{"compound": "a-HfO2 (6.7 F/nm²)", "system": "surface Hf atom (bonded to 3 O and 3 F, and to O of the adsorbate; 2.7 Å below the adsorbate-free surface's top heavy atom) beside intact adsorbed H2O, θ = 0.84 nm⁻²", "method": "r2SCAN+rVV10", "remark": "one small patch, and a learned potential made the glass; the surface is metastable, as it has a lower form; a bond of the surface opens", "shortest bond length Hf-O [Å]": 1.97, "longest bond length Hf-O [Å]": 2.03, "shortest bond length Hf-F [Å]": 2.20, "longest bond length Hf-F [Å]": 2.24, "bond length Hf-O (to the adsorbate) [Å]": 2.25}